Calculations on the (H_i–Zr_Al) defect complex in 2H-aluminium nitride (charge +1, spin 1/2, about Cs symmetry, nucleus: Al with 4 N at 1.88 to 1.90 Å, 4.06 Å from the atom with the most spin) with hybrid DFT (HSE06) (remark: this charge is never the stable one; the isotropic part lacks core polarization) yield an isotropic ²⁷Al HFCC of 19.3 MHz and an axial part b of the aluminum-27 hyperfine interaction (A∥ = A_iso + 2b) of 2.19 MHz. With DD-PBE0 on HSE06 geometries, we obtain for the (C_O–C_O) defect complex in α-aluminium oxide (charge +1, spin 1/2, about C1 symmetry, nucleus: Al with 3 O at 1.74 to 1.80 Å and 2 C at 2.02 to 2.06 Å, 2.02 Å from the atom with the most spin) (remark: the isotropic part lacks core polarization) an isotropic ²⁷Al HFCC of 16.8 MHz and an axial part b of the aluminum-27 hyperfine interaction (A∥ = A_iso + 2b) of 2.76 MHz.